Cd4Zn3S5Te2 in R3m, +1% biaxial strain in the (0001) plane, other dimensions held by r²SCAN+rVV10 => total energy per atom referenced to zero strain 1.910 meV/atom, direction-averaged in-plane stress σip (positive for tension) 1.208 GPa
SnSiO4 in I-4, uniaxial strain ∥ [100]: -3.6% by DFT (PBEsol) => total energy per atom referenced to zero strain 2.670 meV/atom, uniaxial stress (+ tensile, − compressive) -1.178 GPa
BaS3 (barium trisulfide) in P-42_1m, (001) in-plane biaxial strain of +1.5% by DFT-LDA => total energy per atom referenced to zero strain 2.386 meV/atom, direction-averaged in-plane stress σip (positive for tension) 1.329 GPa
wurtzite BeS in P63mc, +2% biaxial strain in the (0001) plane by PET-MAD-S 1.6 (machine-learned potential) => total energy per atom referenced to zero strain 8.129 meV/atom, direction-averaged in-plane stress σip (positive for tension) 4.340 GPa